Calculated properties

Task: estimate the DFT-r2SCAN result for hydrogen interstitial at the coincident-site interface joining Al3Sc(111) to the O-terminated α-quartz-type SiO2(0001) face (area per solute 0.87 nm², supercell with 3:4 surface cells, rotation angle 30°, in-plane strains in SiO2 of 1.7% and 1.7%) (remark: not checked against measurements; an idealized interface, with no sites tried inside the SiO2; the partner has distorted; a lower structure may exist; on the faces it's nearly two separate defects; the conductor would break within itself first; the fracture surfaces are metastable; the bare oxygen-rich face may have a lower form).
Answer: ΔEFS of an interstitial solute, bulk Al3Sc site to Al3Sc fracture surface (negative if bound) -1.52 eV